{"compound": "La2Pd6Ge", "space_group": "C2/m", "method": "r2SCAN", "bulk modulus [GPa]": 122}
{"compound": "C6H11Cl13N2Zn6", "space_group": "C2", "method": "r2SCAN+rVV10", "bulk modulus [GPa]": 13}
{"compound": "Y2NiIr3", "space_group": "R-3m", "method": "r2SCAN", "bulk modulus [GPa]": 192}
{"compound": "Sc5ZrIn6", "space_group": "Immm", "method": "r2SCAN", "bulk modulus [GPa]": 76}
{"compound": "CaRh4P3", "space_group": "P4/mmm", "method": "r2SCAN", "bulk modulus [GPa]": 167}
{"compound": "Mn2FeCr3O8", "space_group": "R-3m", "method": "r2SCAN+U", "bulk modulus [GPa]": 184}
{"compound": "LiTiO(PO4)", "space_group": "Pnma", "method": "r2SCAN", "bulk modulus [GPa]": 111}
{"compound": "Zr2TiNi4P4", "space_group": "Pm", "method": "r2SCAN", "bulk modulus [GPa]": 167}
{"compound": "K2RuONBr5", "space_group": "Pnma", "method": "r2SCAN+rVV10", "bulk modulus [GPa]": 18}
{"compound": "Ni8GaB2", "space_group": "C2/m", "method": "r2SCAN", "bulk modulus [GPa]": 222}
{"compound": "Y3Rh5Si2", "space_group": "P4/mbm", "method": "r2SCAN", "bulk modulus [GPa]": 142}
{"compound": "CH4O2N2", "space_group": "P2_12_12_1", "method": "r2SCAN+rVV10", "bulk modulus [GPa]": 33}
{"compound": "BaPt3P", "space_group": "P4/nmm", "method": "r2SCAN", "bulk modulus [GPa]": 129}
{"compound": "CaLa2Cu4Si4", "space_group": "Immm", "method": "r2SCAN", "bulk modulus [GPa]": 92}
{"compound": "Cu3InS4", "space_group": "I-42m", "method": "r2SCAN", "bulk modulus [GPa]": 82}
{"compound": "InGa7N8", "space_group": "Cm", "method": "r2SCAN", "bulk modulus [GPa]": 187}
{"compound": "Y2Cu3Ga2", "space_group": "C2/m", "method": "r2SCAN", "bulk modulus [GPa]": 91}
{"compound": "NiCr2Te6", "space_group": "P-31m", "method": "r2SCAN+rVV10", "bulk modulus [GPa]": 37}
{"compound": "MnSe", "space_group": "P4/nmm", "method": "r2SCAN+rVV10", "bulk modulus [GPa]": 24}
{"compound": "Mg2BN2Br", "space_group": "C2/c", "method": "r2SCAN", "bulk modulus [GPa]": 74}
{"compound": "Tm5Pd2In4", "space_group": "Pbam", "method": "r2SCAN", "bulk modulus [GPa]": 77}
{"compound": "RbMnF4·H2O", "space_group": "C2/c", "method": "r2SCAN+U", "bulk modulus [GPa]": 26}
{"compound": "CeMgPa2O8", "space_group": "I-4m2", "method": "r2SCAN", "bulk modulus [GPa]": 196}
{"compound": "Suzuki-type Na6MnCl8", "method": "r2SCAN+U", "bulk modulus [GPa]": 24}
{"compound": "Sr3Au2", "space_group": "R-3", "method": "r2SCAN", "bulk modulus [GPa]": 30}
{"compound": "HfZrNi2Cu2Al2", "space_group": "P-4m2", "method": "r2SCAN", "bulk modulus [GPa]": 157}
{"compound": "LaYPtAu", "space_group": "Amm2", "method": "r2SCAN", "bulk modulus [GPa]": 89}
{"compound": "Sr2AlGe3", "space_group": "Pnma", "method": "r2SCAN", "bulk modulus [GPa]": 48}
{"compound": "Mn2Ni9As", "space_group": "P4/mmm", "method": "r2SCAN", "bulk modulus [GPa]": 189}
{"compound": "La3BiSe2", "space_group": "P-3m1", "method": "r2SCAN+rVV10", "bulk modulus [GPa]": 67}
{"compound": "La2Al4O9", "space_group": "Pbam", "method": "r2SCAN", "bulk modulus [GPa]": 136}
{"compound": "Ca2AlO4", "space_group": "I4/mmm", "method": "r2SCAN", "bulk modulus [GPa]": 144}